Calculated properties

crystal	system	theory	remark	minimum Al–Al bond length [Å]	maximum Al–Al bond length [Å]	aluminum–molybdenum bond distance to the adsorbate [Å]
bare Al(111) surface	surface Al atom (bonded to 9 Al, and to Mo of the adsorbate; 0.1 Å below the adsorbate-free surface's top heavy atom) beside the adsorbed product of the step MoO2Cl2 → MoO2Cl* + Cl*, surface concentration Γ = 0.91 nm⁻²	r2SCAN+rVV10	not fully relaxed in its magnetic state; the product may have lower forms	2.78	3.00	2.53